{"compound": "C", "space_group": "Fd-3m", "system": "N on C's site next to O on C's site, charge 0, spin 1/2, about Cs symmetry, nucleus: C with 4 C at 1.53 to 1.55 Å, 2.33 Å from the atom with the most spin, mean of 2 alike", "method": "r²SCAN on HSE06 geometries", "remark": "in a test radical the isotropic part was over 25% off the all-electron value", "A_iso(¹³C) [MHz]": 49.5, "axial component b of the carbon-13 hyperfine tensor (A∥ = a + 2b) [MHz]": 4.43}
{"compound": "4H-carborundum", "system": "Tc-on-Si substitution (Tc(Si)), 4H polytype, charge +1, spin 1, on the quasi-cubic site of Si, about C3v symmetry, nucleus: C with 4 Si at 1.88 to 1.89 Å, 4.81 Å from the atom with the most spin, mean of 3 alike", "method": "DD-PBE0 on HSE06 geometries", "A_iso(¹³C) [MHz]": 1.19, "axial component b of the carbon-13 hyperfine tensor (A∥ = a + 2b) [MHz]": 0.39, "net spin within the atom's Voronoi cell [electrons]": 0.005}